Calculated properties

We ran DFT (r2SCAN) on a Zn atom (bonded to 4 O; 3.60 Å from the defect) at interstitial H (charge -1; as a hydroxyl; nearest metals Zn at 2.4 Å, Zn at 2.5 Å, In at 2.7 Å, In at 2.8 Å and Ga at 3.2 Å) in amorphous InGaZnO4 (cooled at 270 K/ps) (remark: such values missed their lab check; a learned potential made the glass; metals trap two of the electrons, and in HSE06 such forms are almost never as stable as charge +1) and found that its zinc-67 quadrupolar coupling C_Q is -30.0 MHz and its quadrupole asymmetry parameter η is 0.30.